{"formula": "Mg2Ir3Ga", "sg": "R-3m", "xc": "PBEsol", "c33 [GPa]": 280.2, "c44 [GPa]": 57.43, "Poisson's ratio (Voigt–Reuss–Hill average)": 0.354, "longitudinal wave speed cL in a polycrystal [km s⁻¹]": 4.598, "isotropic aggregate VS [km s⁻¹]": 2.187, "Debye temperature ΘD from the average sound velocity [K]": 290.8}
{"formula": "Ag2VPO6", "sg": "C2/m", "case": "+2% biaxial strain in the (100) plane", "xc": "HSE06", "calculated direct gap Eg,dir [eV]": 3.468, "E_strained − E_unstrained [meV atom⁻¹]": 5.167, "mean in-plane stress σ∥ (positive = tensile) [GPa]": 3.487}
{"formula": "Sc8Mn3SnN2", "sg": "Amm2", "xc": "PET-OMat-S (machine-learned potential)", "remark": "without LO-TO splitting", "maximum zone-center phonon frequency (no LO-TO splitting) [cm-1]": 531}
{"formula": "YRhC", "sg": "P42/mmc", "case": "on the lattice of YCoC", "xc": "r2SCAN", "electronic DOS in a window of about ±0.2 eV centered on the Fermi energy [states/eV per atom]": 0.441, "GH [GPa]": 66.47, "Hill-averaged Young's modulus [GPa]": 179.6, "c11 [GPa]": 594.3, "c12 [GPa]": 106.0, "c13 [GPa]": 133.2}
{"formula": "BaSr3O8", "sg": "Fmmm", "case": "-1% uniaxial strain along [001]", "xc": "vdW-DF", "calculated direct gap Eg,dir [eV]": 1.813}
{"formula": "C18H14O2S2", "sg": "P-1", "xc": "r2SCAN+D3(BJ)", "remark": "without LO-TO splitting", "maximum zone-center phonon frequency (no LO-TO splitting) [cm-1]": 3204}
{"formula": "TiRhCoTl", "sg": "I-4m2", "case": "on the lattice of TiRhCoCd", "xc": "revTPSS", "net magnetization [Bohr magnetons per atom]": 0.26}
{"formula": "Pd2AgCu3", "sg": "I4/mmm", "case": "I4/mmm order with 67% unlike pairs", "xc": "EAM (force field)", "atomic volume [A^3/atom]": 14.0}